Computed values

Task: estimate the DFT (PBEsol) result for AgCuHgGeS<sub>4</sub> [I-4].
Answer: bulk elastic modulus 73 GPa

Q: What does PET-MAD-S 1.6 (machine-learned potential) give for ordered PbGe<sub>0.25</sub>Sn<sub>0.75</sub> [Cmm2] (+1.2% [001] uniaxial strain)?
A: The strain-induced change in total energy is 0.464 meV per atom and the axial stress under uniaxial loading (tensile positive) is 0.350 GPa.

Task: estimate the DFT (r2SCAN) result for Si<sub>3</sub>C [R3m] (under 7.5 GPa pressure).
Answer: mean nearest-neighbour (NN) spacing 1.987 Å, shortest Si–neighbor distance in the first coordination shell 1.883 Å and largest Si–ligand distance in the first coordination shell 2.304 Å

Q: What does MACE-MPA-0 (machine-learned potential) give for Mg<sub>7</sub>S<sub>2</sub>Se<sub>3</sub>Te<sub>2</sub> [R3m] (under biaxial strain of +1% in the (0001) plane)?
A: The strain-induced change in total energy is 1.439 meV per atom and the average in-plane stress (tensile positive) is 0.818 GPa.